Simulation summary

Compound & Space group & Theory & Shear modulus of elasticity [GPa] & Young's modulus [GPa] & Poisson coefficient & Crystal density [g cm⁻³] & Bulk modulus (K) [GPa] & AU \\
\hline
Ti₂GeSi₃ & C222₁, orthorhombic & r²SCAN & 114 & 269 & 0.18 & 4.84 & 139 & 0.36 \\
Mg2Cu3Al2 & R-3m & r²SCAN & 47.8 & 121 & 0.26 & 4.48 & 82.7 & 0.81 \\